amorphous indium-zinc oxide (2:1 In:Zn), In atom (bonded to 5 O; to 6 O without the defect; 2.00 Å from the defect) at an O vacancy (charge 0; the missing O was bonded to 4 In; nearest metals In at 2.0 Å, In at 2.0 Å, In at 2.5 Å, In at 2.6 Å and In at 3.3 Å)
functional: HSE06 on r²SCAN geometries
remark: such values missed their lab check, which had only other elements; a learned potential made the glass; it may ionize in a larger cell; includes a lasting rearrangement of the glass
¹¹⁵In NMR quadrupolar coupling parameter C_Q: 141 MHz

a-InGaZnO (In:Ga:Zn = 2:3:1), In atom (bonded to 6 O at 2.10 to 2.45 Å), defect-free, quenched sample 6
functional: r²SCAN with semicore states
remark: such values missed their lab check, which had only other elements; a learned potential made the glass
¹¹⁵In NMR quadrupolar coupling parameter C_Q: -258 MHz

amorphous indium-gallium oxide (2:1 In:Ga), In atom (bonded to 6 O; 3.15 Å from the defect) at an O vacancy holding one H (charge -1; as H on metal; the missing O was bonded to 2 In and 1 Ga; nearest metals Ga at 1.5 Å, In at 2.0 Å, In at 2.6 Å, In at 3.2 Å and Ga at 3.2 Å)
functional: LAK on r²SCAN geometries
remark: such values missed their lab check, which had only other elements; a learned potential made the glass; it may ionize in a larger cell; metals trap two of the electrons, and in HSE06 such forms are almost never as stable as charge +1
¹¹⁵In NMR quadrupolar coupling parameter C_Q: 261 MHz

amorphous In-Ga-Zn oxide (In:Ga:Zn = 10:1:1), In atom (bonded to 5 O; 2.55 Å from the defect) (the higher in coupling of 2 such) at interstitial H (charge +1; as a hydroxyl; nearest metals In at 2.5 Å, In at 2.6 Å, In at 2.6 Å, In at 2.7 Å and In at 3.2 Å)
functional: DFT (r2SCAN)
remark: such values missed their lab check, which had only other elements; a learned potential made the glass; the sign means little, as η is near 1
¹¹⁵In NMR quadrupolar coupling parameter C_Q: 141 MHz
EFG asymmetry parameter η: 0.97

In2O3 (amorphous), In atom (bonded to 4 O and 1 H; to 5 O without the defect; 2.04 Å from the defect) at an O vacancy holding two H (charge 0; as two H on metals; the missing O was bonded to 3 In; nearest metals In at 2.2 Å, In at 2.3 Å, In at 2.4 Å, In at 3.2 Å and In at 3.2 Å)
functional: HSE06 on r²SCAN geometries
remark: such values missed their lab check, which had only other elements; a learned potential made the glass
¹¹⁵In NMR quadrupolar coupling parameter C_Q: -279 MHz

a-InGaZnO (In:Ga:Zn = 3:1:1), In atom (bonded to 5 O; 3.88 Å from the defect) at an O vacancy (charge 0; the missing O was bonded to 2 In and 1 Ga; nearest metals In at 1.4 Å, Ga at 1.8 Å, In at 2.9 Å, In at 3.3 Å and Zn at 3.5 Å)
functional: LAK on r²SCAN geometries
remark: such values missed their lab check, which had only other elements; a learned potential made the glass; includes a lasting rearrangement of the glass
¹¹⁵In NMR quadrupolar coupling parameter C_Q: 305 MHz

a-InGaZnO (In:Ga:Zn = 5:1:3), In atom (bonded to 4 O; to 5 O without the defect; 2.56 Å from the defect) at an O vacancy (charge +2; the missing O was bonded to 2 In and 2 Zn; nearest metals In at 2.1 Å, Zn at 2.2 Å, In at 2.6 Å, Zn at 2.8 Å and In at 3.4 Å)
functional: LAK on r²SCAN geometries
remark: such values missed their lab check, which had only other elements; a learned potential made the glass
¹¹⁵In NMR quadrupolar coupling parameter C_Q: 268 MHz

amorphous In-Ga oxide (In:Ga = 3:1), In atom (bonded to 7 O at 2.11 to 2.64 Å), defect-free, quenched sample 7
functional: r²SCAN with semicore states
remark: such values missed their lab check, which had only other elements; a learned potential made the glass
¹¹⁵In NMR quadrupolar coupling parameter C_Q: 287 MHz